DFT results

Compound; Symmetry; Case; Method; Remark; Result; observed
Sn2Cr4CN; No. 164; -; PET-OMat-S (machine-learned potential); -; B_0 114 GPa; -
orthorhombic TiBaO3; -; +2% biaxial strain in the (001) plane; DFT-LDA; -; theoretical bandgap energy 2.03 eV; unstrained TiBaO3 (perovskite, P4mm): band gap 3.3 eV (approximate)
molybdenum sulfide (MoS2); -; ultrathin sheet; hybrid DFT (HSE06); -; EA 4.21 eV; -
tungsten cobalt nickel silicide (W8CoNiSi2); No. 89; -1.5% biaxial strain in the (001) plane; DFT (PBEsol); -; theoretical bandgap energy 0.00 eV; -
manganese cobalt telluride (MnCoTe2); No. 164; -; DFT (PBEsol); doubtful: it relaxed to a cell whose proportions differ from the given one's by over 8%; heat of formation -0.07 eV atom⁻¹; -
intermetallic CeY; No. 166; -; DFT (PBE); doubtful; electronic density of states near the Fermi level (within about 0.2 eV) 3.635 states/eV per atom; -
VYO2Se2; No. 115; -; SCAN; -; electronic density of states near the Fermi level (within about 0.2 eV) 0.799 states/eV per atom; -
tantalum phosphide (TaP); No. 187; -1.5% biaxial strain in the (11-20) plane; PET-OMat-S (machine-learned potential); -; "elastic strain energy 9.142 meV/atom; average in-plane stress (σ_xx + σ_yy)/2 (tensile > 0) -6.029 GPa"; -